Simulation summary

[r2SCAN] YRhPd4 in Cmmm, no. 65: electric field gradient V_zz at Y = 8.10 ×10²¹ V/m², (V_xx − V_yy)/V_zz at the Y site = 0.19, electric field gradient V_zz at Rh = 2.60 ×10²¹ V/m², (V_xx − V_yy)/V_zz at the Rh site = 0.38
[r2SCAN] Zr6ZnO in P-1, no. 2: electric field gradient V_zz at Zn = 1.21 ×10²¹ V/m², (V_xx − V_yy)/V_zz at the Zn site = 0.50, magnitude of e²qQ/h at the Zn site = 3.56 MHz, position of the highest-frequency peak in the zinc NQR spectrum = 1.02 MHz, electric field gradient V_zz at O = 1.57 ×10²¹ V/m², (V_xx − V_yy)/V_zz at the O site = 0.87
[r2SCAN] V6AuSn in Pm-3, no. 200: electric field gradient V_zz at V = 1.57 ×10²¹ V/m², (V_xx − V_yy)/V_zz at the V site = 0.63, magnitude of e²qQ/h at the V site = 1.97 MHz, position of the highest-frequency peak in the vanadium NQR spectrum = 0.404 MHz, electric field gradient V_zz at Sn = 2.09 ×10²¹ V/m², (V_xx − V_yy)/V_zz at the Sn site = 0.00
[r2SCAN] HfTiRh4Zn2 in P4/mmm, no. 123: electric field gradient V_zz at Hf = 0.50 ×10²¹ V/m², (V_xx − V_yy)/V_zz at the Hf site = 0.00, magnitude of e²qQ/h at the Hf site = 40.7 MHz, position of the highest-frequency peak in the hafnium NQR spectrum = 8.73 MHz, electric field gradient V_zz at Ti = -0.10 ×10²¹ V/m², (V_xx − V_yy)/V_zz at the Ti site = 0.00
[r2SCAN] Y4GaAsS2 in P2/m, no. 10: electric field gradient V_zz at Ga = 7.99 ×10²¹ V/m², (V_xx − V_yy)/V_zz at the Ga site = 0.29, magnitude of e²qQ/h at the Ga site = 33.0 MHz, position of the highest-frequency peak in the gallium NQR spectrum = 16.8 MHz, electric field gradient V_zz at As = 2.39 ×10²¹ V/m², (V_xx − V_yy)/V_zz at the As site = 0.42
[r²SCAN+U+rVV10] RbPbMnCl5 in C2/c: electric field gradient V_zz at Rb = 4.43 ×10²¹ V/m², (V_xx − V_yy)/V_zz at the Rb site = 0.25, magnitude of e²qQ/h at the Rb site = 14.3 MHz, position of the highest-frequency peak in the rubidium NQR spectrum = 7.22 MHz, electric field gradient V_zz at Pb = -20.9 ×10²¹ V/m², (V_xx − V_yy)/V_zz at the Pb site = 0.11
[r²SCAN+U+rVV10] TlCr2Cl6 in P21/m, no. 11: electric field gradient V_zz at Tl = -6.44 ×10²¹ V/m², (V_xx − V_yy)/V_zz at the Tl site = 0.49, electric field gradient V_zz at Cr = 4.65 ×10²¹ V/m², (V_xx − V_yy)/V_zz at the Cr site = 0.47, magnitude of e²qQ/h at the Cr site = 16.9 MHz, position of the highest-frequency peak in the chromium NQR spectrum = 8.74 MHz
[r²SCAN+rVV10] Y2InSe in R-3m, no. 166: electric field gradient V_zz at Y = 0.90 ×10²¹ V/m², (V_xx − V_yy)/V_zz at the Y site = 0.00, electric field gradient V_zz at In = -22.9 ×10²¹ V/m², (V_xx − V_yy)/V_zz at the In site = 0.00, magnitude of e²qQ/h at the In site = 428 MHz, position of the highest-frequency peak in the indium NQR spectrum = 71.3 MHz
[r²SCAN+rVV10] La5Sn2Te2 in Cmce: electric field gradient V_zz at Sn = 13.1 ×10²¹ V/m², (V_xx − V_yy)/V_zz at the Sn site = 0.22, electric field gradient V_zz at Te = -2.49 ×10²¹ V/m², (V_xx − V_yy)/V_zz at the Te site = 0.53
[r²SCAN+rVV10] PdAuTe4 in C2/m, no. 12: electric field gradient V_zz at Pd = 1.27 ×10²¹ V/m², (V_xx − V_yy)/V_zz at the Pd site = 0.27, magnitude of e²qQ/h at the Pd site = 20.2 MHz, position of the highest-frequency peak in the palladium NQR spectrum = 5.97 MHz
[r²SCAN+rVV10] BaCaTe2 in Pmmn, no. 59: electric field gradient V_zz at Ba = -3.22 ×10²¹ V/m², (V_xx − V_yy)/V_zz at the Ba site = 0.77, magnitude of e²qQ/h at the Ba site = 18.4 MHz, position of the highest-frequency peak in the barium NQR spectrum = 10.0 MHz, electric field gradient V_zz at Ca = 1.49 ×10²¹ V/m², (V_xx − V_yy)/V_zz at the Ca site = 0.28
[r²SCAN+rVV10] LiRaBiSe3 in P21/m, no. 11: electric field gradient V_zz at Bi = -11.4 ×10²¹ V/m², (V_xx − V_yy)/V_zz at the Bi site = 0.15, magnitude of e²qQ/h at the Bi site = 116 MHz, position of the highest-frequency peak in the bismuth NQR spectrum = 19.3 MHz
[r²SCAN+U+rVV10] Co(H3PO4)2(H2PO4)2 in P-1: electric field gradient V_zz at Co = 8.91 ×10²¹ V/m², (V_xx − V_yy)/V_zz at the Co site = 0.99, magnitude of e²qQ/h at the Co site = 90.5 MHz, position of the highest-frequency peak in the cobalt NQR spectrum = 17.4 MHz
[r²SCAN+rVV10] La2Tc2Br in P63/mmc, no. 194: electric field gradient V_zz at La = 0.47 ×10²¹ V/m², (V_xx − V_yy)/V_zz at the La site = 0.00, magnitude of e²qQ/h at the La site = 2.35 MHz, position of the highest-frequency peak in the lanthanum NQR spectrum = 0.503 MHz, electric field gradient V_zz at Tc = -3.57 ×10²¹ V/m², (V_xx − V_yy)/V_zz at the Tc site = 0.00
[r²SCAN+rVV10] RbInSb in C2/m, no. 12: electric field gradient V_zz at Rb = 1.27 ×10²¹ V/m², (V_xx − V_yy)/V_zz at the Rb site = 0.18, magnitude of e²qQ/h at the Rb site = 4.09 MHz, position of the highest-frequency peak in the rubidium NQR spectrum = 2.05 MHz, electric field gradient V_zz at In = 4.57 ×10²¹ V/m², (V_xx − V_yy)/V_zz at the In site = 0.96
[r2SCAN] Fe3Co in Cmmm, no. 65: electric field gradient V_zz at Co = 0.55 ×10²¹ V/m², (V_xx − V_yy)/V_zz at the Co site = 0.91, magnitude of e²qQ/h at the Co site = 5.63 MHz, position of the highest-frequency peak in the cobalt NQR spectrum = 1.10 MHz
[r²SCAN+rVV10] C10H16MgO14 in P2/m: electric field gradient V_zz at Mg = 1.06 ×10²¹ V/m², (V_xx − V_yy)/V_zz at the Mg site = 0.43, magnitude of e²qQ/h at the Mg site = 5.11 MHz, position of the highest-frequency peak in the magnesium NQR spectrum = 1.48 MHz
[r²SCAN+rVV10] NaSr2SbBr8 in P2/m, no. 10: electric field gradient V_zz at Na = -0.65 ×10²¹ V/m², (V_xx − V_yy)/V_zz at the Na site = 0.78, magnitude of e²qQ/h at the Na site = 1.65 MHz, position of the highest-frequency peak in the sodium NQR spectrum = 0.902 MHz, electric field gradient V_zz at Sr = 1.63 ×10²¹ V/m², (V_xx − V_yy)/V_zz at the Sr site = 0.72
[r2SCAN] SrPtV2O8 in P-3m1, no. 164: electric field gradient V_zz at Sr = -10.8 ×10²¹ V/m², (V_xx − V_yy)/V_zz at the Sr site = 0.00, magnitude of e²qQ/h at the Sr site = 79.9 MHz, position of the highest-frequency peak in the strontium NQR spectrum = 13.3 MHz, electric field gradient V_zz at V = 0.18 ×10²¹ V/m², (V_xx − V_yy)/V_zz at the V site = 0.00
[r2SCAN] Y12Co5Ga in Immm: electric field gradient V_zz at Ga = 3.34 ×10²¹ V/m², (V_xx − V_yy)/V_zz at the Ga site = 0.93, magnitude of e²qQ/h at the Ga site = 13.8 MHz, position of the highest-frequency peak in the gallium NQR spectrum = 7.84 MHz
[r2SCAN] Y2MgNi2 in P4/mbm, no. 127: electric field gradient V_zz at Ni = 3.37 ×10²¹ V/m², (V_xx − V_yy)/V_zz at the Ni site = 0.14, magnitude of e²qQ/h at the Ni site = 13.2 MHz, position of the highest-frequency peak in the nickel NQR spectrum = 6.63 MHz
[r2SCAN] Y3PdSn2 in Pnma, no. 62: electric field gradient V_zz at Pd = 15.4 ×10²¹ V/m², (V_xx − V_yy)/V_zz at the Pd site = 0.20, magnitude of e²qQ/h at the Pd site = 245 MHz, position of the highest-frequency peak in the palladium NQR spectrum = 73.0 MHz
[r2SCAN] Mg4PdAu3 in R-3m, no. 166: electric field gradient V_zz at Pd = -0.37 ×10²¹ V/m², (V_xx − V_yy)/V_zz at the Pd site = 0.00, magnitude of e²qQ/h at the Pd site = 5.87 MHz, position of the highest-frequency peak in the palladium NQR spectrum = 1.76 MHz
[r²SCAN+rVV10] KNa(SH)2 in C2/m, no. 12: electric field gradient V_zz at K = 1.42 ×10²¹ V/m², (V_xx − V_yy)/V_zz at the K site = 0.64, magnitude of e²qQ/h at the K site = 2.07 MHz, position of the highest-frequency peak in the potassium NQR spectrum = 1.10 MHz, electric field gradient V_zz at Na = 0.43 ×10²¹ V/m², (V_xx − V_yy)/V_zz at the Na site = 0.20
[r²SCAN+rVV10] BaSrPt2As2 in P-3m1, no. 164: electric field gradient V_zz at Ba = -8.91 ×10²¹ V/m², (V_xx − V_yy)/V_zz at the Ba site = 0.00, magnitude of e²qQ/h at the Ba site = 50.9 MHz, position of the highest-frequency peak in the barium NQR spectrum = 25.4 MHz, electric field gradient V_zz at Sr = -2.53 ×10²¹ V/m², (V_xx − V_yy)/V_zz at the Sr site = 0.00
[r2SCAN] La2PdPt3Sn2 in P3m1, no. 156: electric field gradient V_zz at Pd = 3.25 ×10²¹ V/m², (V_xx − V_yy)/V_zz at the Pd site = 0.00, magnitude of e²qQ/h at the Pd site = 51.9 MHz, position of the highest-frequency peak in the palladium NQR spectrum = 15.6 MHz
[r2SCAN] V4WMn in P2/m, no. 10: electric field gradient V_zz at W = 9.75 ×10²¹ V/m², (V_xx − V_yy)/V_zz at the W site = 0.99, electric field gradient V_zz at Mn = 0.78 ×10²¹ V/m², (V_xx − V_yy)/V_zz at the Mn site = 0.19, magnitude of e²qQ/h at the Mn site = 6.21 MHz, position of the highest-frequency peak in the manganese NQR spectrum = 1.85 MHz
[r2SCAN] La2FePt3As4 in P-4m2, no. 115: electric field gradient V_zz at La = -1.02 ×10²¹ V/m², (V_xx − V_yy)/V_zz at the La site = 0.71, magnitude of e²qQ/h at the La site = 5.06 MHz, position of the highest-frequency peak in the lanthanum NQR spectrum = 1.03 MHz, electric field gradient V_zz at Fe = -0.10 ×10²¹ V/m², (V_xx − V_yy)/V_zz at the Fe site = 0.77
[r²SCAN+rVV10] Ba2SrGa2As4 in C2/m, no. 12: electric field gradient V_zz at Ba = -1.98 ×10²¹ V/m², (V_xx − V_yy)/V_zz at the Ba site = 0.27, magnitude of e²qQ/h at the Ba site = 11.3 MHz, position of the highest-frequency peak in the barium NQR spectrum = 5.72 MHz, electric field gradient V_zz at Sr = 7.24 ×10²¹ V/m², (V_xx − V_yy)/V_zz at the Sr site = 0.01
[r²SCAN+U] NiSnSbO6 in C2/c, no. 15: electric field gradient V_zz at Ni = 8.09 ×10²¹ V/m², (V_xx − V_yy)/V_zz at the Ni site = 0.09, magnitude of e²qQ/h at the Ni site = 31.7 MHz, position of the highest-frequency peak in the nickel NQR spectrum = 15.9 MHz, electric field gradient V_zz at Sn = 8.58 ×10²¹ V/m², (V_xx − V_yy)/V_zz at the Sn site = 0.86
[r²SCAN+U] MgTi3V5O16 in P1, no. 1: electric field gradient V_zz at Mg = 1.26 ×10²¹ V/m², (V_xx − V_yy)/V_zz at the Mg site = 0.20, magnitude of e²qQ/h at the Mg site = 6.07 MHz, position of the highest-frequency peak in the magnesium NQR spectrum = 1.81 MHz
[r2SCAN] MgPtO3 in Cmcm, no. 63: electric field gradient V_zz at Mg = -1.23 ×10²¹ V/m², (V_xx − V_yy)/V_zz at the Mg site = 0.94, magnitude of e²qQ/h at the Mg site = 5.90 MHz, position of the highest-frequency peak in the magnesium NQR spectrum = 1.58 MHz